First-principles data

Hf2ZrMoC4 [C2/m], (010) surface, 4.9 Å film by PBE => surface energy 3.13 J/m2
FePt2Ni2 [R-3m], (10-11) surface, 6.9 Å film by PBEsol => surface energy 2.33 J/m2
ordered WGe0.5Si1.5 [Amm2], (010) facet, 4.6-Å-thick slab by PBE => surface energy 2.00 J/m2
Li2AgP (lithium silver phosphide) [P63/mmc], (0001) facet, 7.6-Å-thick slab by PET-OMat-S (machine-learned potential) => surface energy 0.44 J/m2
SnGeSb2Se2Te3 [Cm], (010) facet, 5.9-Å-thick slab by MACE-MPA-0 (machine-learned potential) => surface energy 0.06 J/m2
AlIn4P3As2 [Cm], (010) facet, 8.3-Å-thick slab by PBEsol => surface energy 0.68 J/m2
brookite (TiO2), (010) facet, 13.8-Å-thick slab by PBEsol => surface energy 1.04 J/m2; vs lab value: TiO2 (brookite, Pbca): mean surface energy = 1 J/m² (calorimetry)
TiZrGeSi3 [C2], (100) facet, 8.7-Å-thick slab by PBE (remark: doubtful: it includes the strain energy of another functional's geometry) => surface energy 1.53 J/m2
TiNiSi4 (titanium nickel silicide) [R-3m], (11-20) facet, 7.3-Å-thick slab by PET-OMat-S (machine-learned potential) => surface energy 1.41 J/m2
Mo3TlSe3 (molybdenum thallium selenide) [P63/m], (0001) facet, 8.9-Å-thick slab by PBEsol => surface energy 1.06 J/m2
L10 MnGa [P4/mmm], (110) surface, 7.6 Å film by PET-OMat-S (machine-learned potential) => surface energy 1.29 J/m2
Co2NiSi6 (cobalt nickel silicide) [I4/mmm], (100) facet, 5.6-Å-thick slab by PBE (remark: doubtful: it includes the strain energy of another functional's geometry) => surface energy 1.61 J/m2
TaFeP (tantalum iron phosphide) [Pnma], (010) facet, 3.5-Å-thick slab by MACE-MPA-0 (machine-learned potential) => surface energy 2.36 J/m2
ordered W0.5Mo0.5 [Cmmm], (100) facet, 6.3-Å-thick slab by PBE => surface energy 3.59 J/m2
MnP-type RuP, (100) facet, 8.2-Å-thick slab by PBEsol => surface energy 2.49 J/m2
chalcopyrite GaCuS2, (110) facet, 9.5-Å-thick slab by PBE => surface energy 0.42 J/m2
Cu3In2AlO6 [C2/m], (010) surface, 14.4 Å film by LDA (remark: doubtful: it includes the strain energy of another functional's geometry) => surface energy 1.25 J/m2
HfZrO4 [Pmmn], (010) surface, 5.4 Å film by PBEsol => surface energy 1.83 J/m2
HfSnO4 [P21/m], (010) surface, 3.5 Å film by PBEsol => surface energy 1.03 J/m2
L12 PdCu3 [Pm-3m], (111) surface, 6.4 Å film by PW91 (remark: doubtful: it includes the strain energy of another functional's geometry) => surface energy 1.31 J/m2
InGa2Al2Sb5 (indium gallium aluminum antimonide) [Imm2], (100) facet, 4.5-Å-thick slab by PBE => surface energy 0.38 J/m2
MgZn3O4 [R3m], (11-20) surface, 8.1 Å film by SevenNet-0 (machine-learned potential) => surface energy 1.00 J/m2
ordered Zr0.5Ti0.5O2 [Pmn21], (100) facet, 5.8-Å-thick slab by SevenNet-0 (machine-learned potential) => surface energy 0.30 J/m2
Ga2AuBi3 intermetallic [P6/mmm], (11-20) facet, 8.2-Å-thick slab by PBE+D3(BJ) (remark: doubtful: it includes the strain energy of another functional's geometry) => surface energy 0.58 J/m2